First-principles data

Compound & Symmetry & Functional & Film extinction coefficient at 248 nm & Film refractive index at 248 nm \\
\hline
YLiGe & P$\bar{6}$2m & r²SCAN, with independent particles & 1.85 & 1.65 \\